* H⁺ fragment ion production via e⁻ + SiHClBrI → SiClBrI + H⁺ + 2e⁻ in the gas phase: B2GP-PLYP-D3(BJ)//ωB97X-D3(BJ) (remark: not checked against measurements) thermochemical threshold at 0 K 17.18 eV
* halite-type AlN with scandium replacing 50% of the host cations, fully relaxed Al24Sc24N48 supercell, one special quasi-random structure: HSE06 on r2SCAN+rVV10 geometries (remark: the same calculation in r2SCAN+rVV10 missed its lab check) energy difference from the wurtzite phase, E − E_wurtzite -82.9 meV per formula unit
* cubic boron nitride, Fe_B, neutral charge state, spin magnetic moment 5 μB: DFT-HSE06 shortest Fe–N distance around Fe (×4) 1.80 Å, spring constant along the Fe–N axis for each of the 4 nearest N atoms 23.9 eV/Å²
* the second intermediate in the aqueous cleavage of the Si-H bond of Si-H on the dimer of a nine-atom cage cut from Si(100) and capped with H (a cluster model of silicon) by OH⁻, 3 further explicit waters, etchant at 1 mol/L, associative path; at this point: with the bond broken and a new group on the center: ωB97M-V/SMD//B3LYP-D4 IAO atomic charge at the Si centre 0.56 e, leaving H atom charge (IAO) -0.49 e, Wiberg index of the Si–O bond just formed 0.80
* gas-phase reaction Ti(C5Me5)(OMe)3 → Ti(C5Me5)H(OMe)2 + HCHO: transition-state theory on CCSD(T)//PBE0-D3(BJ) (remark: not checked against measurements) log10 k∞ (s⁻¹) at 200 °C -13.0, log10 k∞ (s⁻¹) at 300 °C -8.5, log10 k∞ (s⁻¹) at 400 °C -5.3
* the gas-phase reaction BMe2(CH2tBu) → BMe2 + CH2tBu: CCSD(T)//PBE0-D3(BJ) (remark: not checked against measurements) ΔH_diss(298 K) of the bond 414.3 kJ mol⁻¹
* amorphous In-Ga-Zn oxide (In:Ga:Zn = 1:1:4), In atom (with a share of the trapped electrons; neighbours O at 2.10, 2.18, 2.23 and 2.26 Å; nearest metal In at 2.79 Å; 2.48 Å from the defect) at interstitial H (charge -1; as a hydroxyl; nearest metals In at 2.5 Å, Zn at 2.7 Å, Zn at 2.7 Å, Zn at 2.7 Å and Zn at 2.7 Å): LAK ΔSCF on r2SCAN geometries (remark: not checked against measurements; a learned potential made the glass; metals trap two of the electrons, and in HSE06 such forms are almost never as stable as charge +1; includes a lasting rearrangement of the glass; without the cell's charged background, about 0.2 eV higher per unit of positive charge) In 3d binding energy relative to the average for indium in the defect-free film -0.35 eV
* clean Si(001)-2x1, neutral Ga atom on Si's site, cell cross-section 2.36 nm² parallel to the surface: r2SCAN+rVV10 (remark: this method missed its lab check; may include the trapping of the dopant's carrier) energy of the atom in the outermost layer relative to the ninth layer -1.23 eV, E_seg, 9th → 2nd layer (negative if favorable) -0.59 eV, ΔE_seg (L9 → L3, trough site between dimer rows), <0 favourable -0.43 eV, ΔE(9→3) under a dimer row, negative when favorable -0.64 eV, fourth-layer segregation energy between the dimer rows, referenced to the ninth layer, negative if favourable -0.28 eV, segregation energy from the ninth to the sixth atomic layer, negative if favourable -0.09 eV
* Σ11 (113)[1-10] symmetric tilt grain boundary in fluorite CoSi2: r2SCAN + Landauer transport (remark: this method missed its lab check on pure metals' clean boundaries) specific resistance (resistance × area) 1.96 fΩ m², mean reflection coefficient for electrons 61.2 %, Landauer conductance per unit cross-sectional area 0.3115 ×10¹⁵ S/m²
* decomposition of surface-bound N2O to surface-bound N2 and oxygen adatom on Cu(111): rev-vdW-DF2 (remark: this method missed its lab check; the saddle is mainly another motion than the bond's breaking) Ea from the adsorbed reactant 0.28 eV, Ea,app (from the gas-phase reactant) 0.13 eV
* adsorbed CHC(O)O on Ir(111): rev-vdW-DF2 minimum bond length from adsorbed-species carbon to surface iridium 2.08 Å, minimum bond length from adsorbed-species oxygen to surface iridium 2.00 Å, intramolecular C–H bond length of the adsorbed species 1.10 Å, d(C–C) in the adsorbate 1.51 Å, longest C–O bond in the adsorbed species 1.34 Å
* zinc-blende InP (F-43m), Ir on In's site, net spin 2 μB at charge 0 and 3 μB at charge -1: DD-r2SCAN (remark: the spin is unsure; such values missed their lab check) reorganization energy in charge state 0, from the optimized geometry of charge state -1 0.16 eV, S (q = 0, from the q = -1 geometry) 10, ħΩ (charge 0, 0/-1 configuration coordinate) 14 meV, reorganization energy in charge state -1, from the optimized geometry of charge state 0 0.17 eV, S (q = -1, from the q = 0 geometry) 10, ħΩ (charge -1, 0/-1 configuration coordinate) 15 meV
* beta-Si3N4 (P63/m), Au on Si's site, charge -1, atom: N with 2 Si at 1.65 Å and 1 Au at 2.22 Å, 2.2 Å from the defect: r2SCAN ΔSCF (remark: such values missed their lab check; the ground state's spin is unsure) N 1s core-level shift relative to the same site in the perfect crystal -2.36 eV, N 1s BE shift referenced to the mean over N sites in the pristine host -2.26 eV, initial-state component of the nitrogen 1s XPS chemical shift, referenced to the same crystallographic site in the defect-free host -1.74 eV, final-state contribution to the N 1s core-level shift relative to the same site in the perfect crystal -0.62 eV
* gaseous B(NMe3), name: (trimethylamine)boron: CCSD(T)//ωB97X-D3(BJ) (remark: not checked against measurements) vertical IP 5.29 eV, adiabatic ionization potential 5.12 eV
* polar o-ZrO2 with 3.12% of the cations replaced by Si, fully relaxed Zr31SiO64 supercell, one special quasi-random structure: DFT-PBEsol (remark: not checked against measurements) average ion-clamped dielectric constant ε∞ 5.47
* monoclinic (P21/c) ZrO2 with Al on 12.5% of the cation sites and compensating vacancies on 3.12% of the O sites, with the dopants filling adjacent cation planes in turn, normal to the polar phase's a axis, fully relaxed Zr28Al4O62 supercell: DFT-HSE06 (remark: not checked against measurements) computed energy gap (counting any defect levels) 5.27 eV
* initially bare MgO(100), after adsorbing 17.0 HF per nm², 1.41 nm² cell: RPBE//r2SCAN+rVV10 (remark: a rebuilt layer, which a real surface needn't reach) surface-modification-induced change in vacuum level relative to the electrostatic potential at the slab center 2.30 eV
* the gas-phase dissociative ionization e⁻ + Fe(CO)2(NO) → Fe(CO)(NO)⁺ + CO + 2 e⁻: B2GP-PLYP-D3(BJ)//ωB97X-D3(BJ) (remark: not checked against measurements; a ground state's spin is unsure) thermochemical threshold at 0 K 8.50 eV
* gas-phase dissociative ionization e⁻ + BMe2I → BMeI⁺ + CH3 + 2 e⁻: PBE0-D3(BJ)//ωB97X-D3(BJ) (remark: not checked against measurements) thermochemical threshold at 0 K 10.91 eV
* amorphous WO3 surface (4.1 OH nm⁻²) representing the native oxide on W compared with the amorphous HfO2 surface (6.7 OH nm⁻²), initial uptake of MoO2Cl2 with no inhibitor, at 10 Pa precursor: transition-state theory on ωB97M-V//r2SCAN+rVV10 (no better than guessing on published processes) (remark: r2SCAN+rVV10 missed its lab check on sticking probabilities; first steps on ideal surfaces, not a film's selectivity; one patch of a glass that a learned potential made; this approach missed its lab check on selectivity; uptake on oxidised W may be too low) log₁₀ of the uptake selectivity ratio, oxidized W over HfO2, at 400 °C -3.4, log₁₀ of the uptake selectivity ratio, oxidized W over HfO2, at 550 °C -3.6
* amorphous InGaZnO4 of low density (4.75 g/cm³), Zn atom (bonded to 4 O; to 3 O without the defect; 3.18 Å from the defect) at an O vacancy holding one H (charge +1; as H on metal; the missing O was bonded to 1 In and 2 Ga; nearest metals In at 2.0 Å, Ga at 2.7 Å, Ga at 2.9 Å, Zn at 3.2 Å and Zn at 3.3 Å): DFT-r2SCAN (remark: not checked against measurements; a learned potential made the glass; includes a lasting rearrangement of the glass; without the cell's charged background, about 0.2 eV higher per unit of positive charge; with the core hole its sign may differ) initial-state Zn 1s core-level shift (CLS) from the mean Zn binding energy in the defect-free film 0.14 eV, initial-state zinc 1s core-electron binding energy minus that of the same atom without the defect -0.61 eV
* gas-phase dissociative electron attachment e⁻ + SiCl3(NHMe) → SiCl2(NHMe) + Cl⁻: B2GP-PLYP-D3(BJ)//ωB97X-D3(BJ) (remark: not checked against measurements) thermochemical threshold at 0 K 1.18 eV
* bare monoclinic HfO2(-111), reaction Hf(NEtMe)4 → Hf(NEtMe)3* + NEtMe* (dissociative adsorption), 1.31 nm² cell: HSE06-D3(BJ)//r2SCAN+rVV10 (remark: r2SCAN+rVV10 missed its lab check on barriers; a higher saddle may lie on the way; a lower path may exist; a more strongly bound state lies off this path; crowded by its periodic images; the saddle covers only a later part of the step) activation barrier from the adsorbed state 0.72 eV, max(Ej − Ei) over all states i and later states j of the reaction path 0.72 eV
* gas-phase reaction Ir(thd)3 → Ir(thd)2 + thd, thd: 2,2,6,6-tetramethyl-3,5-heptanedionato: a collision-limit estimate on PBE0-D3(BJ) (remark: not checked against measurements) log10 of the upper-bound first-order rate constant (s⁻¹) in the high-pressure limit at 200 °C -13.4, log10 of the upper-bound first-order rate constant (s⁻¹) in the high-pressure limit at 300 °C -7.0, log10 of the upper-bound first-order rate constant (s⁻¹) in the high-pressure limit at 400 °C -2.5
* decomposition of surface-bound AlHBr to surface-bound AlH and bromine adatom on W(110): optB88-vdW//rev-vdW-DF2 (remark: the same calculation in rev-vdW-DF2 missed its lab check) Ea from the adsorbed reactant 0.28 eV
* isolated neutral Li–Mo atom pair, lowest-lying state found, central collision (b = 0), energy in the centre-of-mass frame: scalar-relativistic MP2 (remark: not checked against measurements; less sure, as one determinant describes the pair poorly) distance of closest approach r0 at E = 1 eV 1.905 Å, distance of closest approach r0 at E = 3 eV 1.649 Å
* hexagonal Ti2AlN (P63/mmc), r2SCAN-relaxed structure: DFT-r2SCAN ρλ along the a axis at constant λ 13.5 ×10⁻¹⁶ Ω m², c-axis ρ₀λ figure of merit in the constant-mean-free-path approximation 14.3 ×10⁻¹⁶ Ω m², product of bulk resistivity and electron mean free path ρ0λ (constant λ, conductivity averaged over directions) 13.8 ×10⁻¹⁶ Ω m²
* gaseous IrCp(CO)2⁻, doublet, anion of: dicarbonyl(cyclopentadienyl)iridium: ωB97X-D3(BJ) lowest CO ligand spin population (Hirshfeld) 0.17, highest spin population of a single coordinated CO from Hirshfeld analysis 0.25
* amorphous 1:3:2 indium-gallium-zinc oxide, O atom (bonded to 1 In and 2 Ga; 2.88 Å from the defect) at an O vacancy (charge +2; the missing O was bonded to 1 In, 1 Ga and 1 Zn; nearest metals Zn at 1.7 Å, Ga at 2.0 Å, In at 2.3 Å, Ga at 2.6 Å and Ga at 2.8 Å): DFT-r2SCAN (remark: not checked against measurements; a learned potential made the glass; without the cell's charged background, about 0.2 eV higher per unit of positive charge; with the core hole its sign may differ) initial-state O 1s core-level shift (CLS) from the mean O binding energy in the defect-free film -0.23 eV, initial-state oxygen 1s core-electron binding energy minus that of the same atom without the defect 0.31 eV
* polar o-HfO2 with 6.25% of the cations replaced by Ti, (001) film, -1% biaxial strain, Hf30Ti2O64 SQS cell, homogeneous polarization switching with polar and spacer layers interchanged: r2SCAN+rVV10 (remark: not checked against measurements) polarisation switching barrier 85.8 meV per formula unit, energy of the polarization-reversed state with respect to the starting state, for a fixed dopant arrangement 0.0 meV per formula unit, half the switched polarization along c 57.9 μC/cm²
* amorphous 4:1:1 indium-gallium-zinc oxide, Ga atom (bonded to 4 O at 1.80 to 1.90 Å), defect-free, melt-quenched sample 4: DFT-r2SCAN (remark: such values missed their lab check; a learned potential made the glass) quadrupole interaction constant C_Q of the ⁷¹Ga nucleus -18.9 MHz, EFG asymmetry parameter η 0.34
* BH2OC(CH3)(CHC(CH3)(O)) on the (321) surface of molybdenum: optB88-vdW//rev-vdW-DF2 (remark: the same calculation in rev-vdW-DF2 missed its lab check) E_ads (negative if bound) -3.36 eV, formation energy ΔEf with respect to gaseous BH3, H2O, CH4 and H2 0.12 eV